Computed values

tetragonal La2Pt2In in P4/mbm by the RPA on formation and cohesion (on PBEsol's orbitals) (remark: from fcc In) → RPA-calculated E_form -1.01 eV/atom
YAlO3 in Pnma by the RPA on formation and cohesion (on PBEsol's orbitals) → RPA-calculated E_form -3.65 eV/atom, RPA cohesive energy 6.54 eV/atom; vs experiment: formation enthalpy = -1813.4 kJ/mol, or -3.7589 eV/atom (perovskite, 298 K)